We ran PBEsol+D3(BJ) on InAl₃Sb₄ (space group P3m1) (under biaxial strain of +3% in the (112̄0) plane, other dimensions fixed) and found that its calculated band gap is 0.21 eV.
When TaPdCu (space group P6̄m2) is calculated with HSE06, the calculated band gap is 0.00 eV.
We ran PBEsol on ScYN₂ (space group P4/nmm) and found that its calculated band gap is 0.00 eV.
We ran HISS+SOC on NbWIr6 (space group P-6m2) and found that its calculated band gap is 0.00 eV.
When Ta₂NbWCu₂ (space group Cmmm) is calculated with r2SCAN, the calculated band gap is 0.00 eV.
We ran HSE06 on AlB4Sb5 (space group R3m) and found that its calculated band gap is 0.00 eV.
We ran rVV10 on SrPtAl₂ (space group R3̄m) and found that its calculated band gap is 0.00 eV.
We ran HSE06 on BiGaO₃ (space group Pcca) (under biaxial strain of +1.5% in the (010) plane, other dimensions fixed) and found that its calculated band gap is 3.10 eV.
When Ga₇P₄As₃ (space group R3m) (fixed Al₇P₄As₃ cell) is calculated with r2SCAN, the calculated band gap is 1.49 eV.
When Sr₂LaNbO₆ (space group C2/m) is calculated with HISS, the calculated band gap is 5.40 eV.
When K₂PtS₂ (space group Immm) is calculated with r2SCAN, the calculated band gap is 1.46 eV.
We ran HSE06 on HfGeO₄ (space group Cmmm) and found that its calculated band gap is 3.39 eV.
We ran PBEsol on NbMo₃CN₃ (space group P3m1) and found that its calculated band gap is 0.00 eV.
When GeSiC₂ (space group P6̄m2) (external pressure of 1.5 GPa) is calculated with rev-vdW-DF2, the calculated band gap is 1.30 eV.
We ran PBEsol on CuTlGeS₄ (space group I4̄) (fixed CuInGeS₄ cell) and found that its calculated band gap is 0.57 eV.
We ran HSE06 on Mn₂PdGe (space group P4/mmm) and found that its calculated band gap is 0.00 eV.
We ran AM05 on Ag2CO3 (space group P21/m) and found that its calculated band gap is 0.43 eV. In experiments on it, the band gap is 2.5 eV (monoclinic).
We ran vdW-DF2 on Al3NP2 (space group Imm2) (at 20 GPa) and found that its calculated band gap is 0.53 eV.
When In2Si2S3O3 (space group P1) (+2% uniaxial strain along [001], other dimensions held) is calculated with rev-vdW-DF2, the calculated band gap is 1.65 eV.
We ran SCAN on Ag₂Cu (space group I4/mcm) and found that its calculated band gap is 0.00 eV.
We ran HSE06 on MoAlO₄ (space group Cmmm) and found that its calculated band gap is 0.00 eV.
When W₂HfSi₂C₅ (space group P3m1) is calculated with MN12-L, the calculated band gap is 0.00 eV.
We ran optB86b-vdW on HfZrMg₁₀ (space group C2/m) and found that its calculated band gap is 0.00 eV.
When R-Nb₂O₅ (+1% axial strain in the [010] direction) is calculated with r2SCAN, the calculated band gap is 2.70 eV. In the lab, unstrained Nb2O5 (phase not stated) shows a band gap of 3.49 eV.
We ran DD-RSH-CAM+SOC on SnPb3F4Br4 (space group Cm) (+1.6% uniaxial strain along [010], other dimensions held) and found that its calculated band gap is 3.49 eV.
We ran BLYP on LiBaP (space group P63/mmc) and found that its calculated band gap is 1.13 eV.
When V₅W₃ (space group Cmmm) is calculated with WC, the calculated band gap is 0.00 eV.
When TiO₂(B) (uniaxial strain ∥ [001]: +1.5%, transverse dimensions constant) is calculated with PBEsol, the calculated band gap is 2.76 eV. In experiments on TiO2 (TiO2 (B), C2/m), the band gap is 3.0 eV (n-type).
We ran rev-vdW-DF2 on NbV₂In₃ (space group C2/m) and found that its calculated band gap is 0.00 eV.
We ran PBEsol on ScMoSnN (space group P3̄m1) and found that its calculated band gap is 0.00 eV.
When Pb₂HgS₂Se (space group P1) is calculated with HSE06, the calculated band gap is 1.17 eV.
When γ-CsPbI₃ (uniaxial strain ∥ [100]: -2.4%, transverse dimensions constant) is calculated with HSE06, the calculated band gap is 3.22 eV.